Computed values

GaNiO3 [P-1, #2] by r2SCAN+U (remark: the magnetic order is undecided) => max. atomic moment 1.03 μB, μ_0M_s 0.00 T, FM stabilisation energy against the most favourable competing order -3 meV per magnetic atom
Al2Fe21B6 [Fm-3m, #225] by r²SCAN => max. atomic moment 3.05 μB, μ_0M_s 1.91 T, modulus of the electron spin polarization P(EF) 28 %, FM stabilisation energy against the most favourable competing order 47 meV per magnetic atom
AlNi3O6 [R3, #146] by r²SCAN (remark: the magnetic order is undecided) => max. atomic moment 1.18 μB, μ_0M_s 0.39 T, modulus of the electron spin polarization P(EF) 100 %, FM stabilisation energy against the most favourable competing order 1 meV per magnetic atom
Sc3S2 [R-3m, #166] by r²SCAN => max. atomic moment 0.24 μB, μ_0M_s 0.10 T, modulus of the electron spin polarization P(EF) 37 %, FM stabilisation energy against the most favourable competing order 6 meV per magnetic atom
Gd4Ga2O9 [P21/c] by r²SCAN (remark: the magnetic order is undecided) => max. atomic moment 6.86 μB, μ_0M_s 0.00 T, FM stabilisation energy against the most favourable competing order -3 meV per magnetic atom
V3Ba2O9 [P21, #4] by r2SCAN+U+rVV10 => max. atomic moment 0.71 μB, μ_0M_s 0.00 T, FM stabilisation energy against the most favourable competing order -2 meV per magnetic atom
Co3Zn2O8 [P4332, #212] by r²SCAN => max. atomic moment 0.68 μB, μ_0M_s 0.00 T, FM stabilisation energy against the most favourable competing order -7 meV per magnetic atom
Co2FeY2 [Immm, #71] by r²SCAN => max. atomic moment 2.78 μB, μ_0M_s 0.00 T, modulus of the electron spin polarization P(EF) 0.00 %, FM stabilisation energy against the most favourable competing order -38 meV per magnetic atom
K24Ag7GaF48 [P-1] by r²SCAN (remark: the magnetic order is undecided) => max. atomic moment 0.96 μB, μ_0M_s 0.05 T, FM stabilisation energy against the most favourable competing order -1 meV per magnetic atom
W8TiSc7Sr16O48 [P-1, #2] by r2SCAN+U (remark: the magnetic order is undecided) => max. atomic moment 0.59 μB, μ_0M_s 0.10 T, FM stabilisation energy against the most favourable competing order 0.0 meV per magnetic atom
TaCoOs [P63/mmc] by r²SCAN => max. atomic moment 0.53 μB, μ_0M_s 0.00 T, modulus of the electron spin polarization P(EF) 0.00 %, FM stabilisation energy against the most favourable competing order -10 meV per magnetic atom
Ni3Pt4Ga [I4/mmm] by LDA (remark: the magnetic order is undecided) => max. atomic moment 0.49 μB, μ_0M_s 0.21 T, modulus of the electron spin polarization P(EF) 29 %, FM stabilisation energy against the most favourable competing order 2 meV per magnetic atom
Sr6LaCrB6O18 [R-3, #148] by HSE06 (remark: the magnetic order is undecided) => max. atomic moment 2.47 μB, μ_0M_s 0.09 T, FM stabilisation energy against the most favourable competing order 0.0 meV per magnetic atom
AlFeMn [P4/nmm, #129] by r²SCAN => max. atomic moment 3.55 μB, μ_0M_s 0.00 T, modulus of the electron spin polarization P(EF) 0.00 %, FM stabilisation energy against the most favourable competing order -5 meV per magnetic atom
GaNi5Fe2 [P4/mmm, #123] by r²SCAN => max. atomic moment 3.04 μB, μ_0M_s 1.08 T, modulus of the electron spin polarization P(EF) 51 %, FM stabilisation energy against the most favourable competing order 17 meV per magnetic atom
Be2EuN2 [I4/mcm, #140] by r2SCAN+rVV10 (remark: the magnetic order is undecided) => max. atomic moment 6.73 μB, μ_0M_s 1.45 T, modulus of the electron spin polarization P(EF) 96 %, FM stabilisation energy against the most favourable competing order 1 meV per magnetic atom